Calculated properties

Q: What does HSE06 give for HfTaSi<sub>2</sub>CGe<sub>3</sub> [Cm]?
A: The N(E) within ~0.2 eV of E<sub>F</sub> is 0.305 states/eV per atom.

Q: What does r²SCAN give for Mg2CdO3 [P-6m2]?
A: The formation energy per atom is -2.3 eV/atom.

Q: What does PBEsol+D3(BJ) give for PCl<sub>3</sub> [P6<sub>3</sub>] (remark: without LO-TO splitting)?
A: The highest phonon wavenumber at q = 0 (without LO–TO splitting) is 488 cm⁻¹.

Task: estimate the HSE06 result for BaSrAl<sub>2</sub>Ga<sub>2</sub>O<sub>8</sub> [P-3].
Answer: calculated smallest valence-to-conduction band gap at the same k-point 5.398 eV

Q: What does r²SCAN give for Zr2CoNi [P21/m] (at 8 GPa)?
A: The N(E) within ~0.2 eV of E<sub>F</sub> is 0.763 states/eV per atom.

Q: What does HSE06 give for Li<sub>3</sub>Cl<sub>2</sub>At [Imm2] (-2.4% biaxial strain in the (001) plane)?
A: The cell volume per atom is 25 Å^3/atom.

Q: What does HSE06 give for WMoO<sub>6</sub> [R3m]?
A: The formation energy per atom is -2.0 eV/atom.

Q: What does PBEsol give for Ni<sub>5</sub>In [C2/m]?
A: The formation energy per atom is 0.0 eV/atom.

Q: What does r²SCAN give for Hf4C3N [P4/mmm]?
A: The intrinsic resistivity at 300 K is 14 μΩ·cm.

Q: What does PET-OMAD-S (machine-learned potential) give for SrPdCuGe2 [I-4m2]?
A: The formation energy per atom is -0.6 eV/atom.

Q: What does r²SCAN give for In<sub>2</sub>NAs [P-4m2] (-0.8% biaxial strain in the (001) plane)?
A: The length of lattice vector a is 3.893 Å, the unit cell dimension c is 5.593 Å, the volumetric mass density is 6.240 g/cm^3, the mean distance to the closest neighbouring atom is 2.327 Å, the shortest bond length from N to its first coordination sphere is 2.246 Å and the longest N bond length in the first coordination shell is 2.246 Å.

Q: What does r²SCAN give for Ag<sub>2</sub>Al<sub>2</sub>S<sub>3</sub>O [Pc]?
A: The cell volume per atom is 19 Å^3/atom.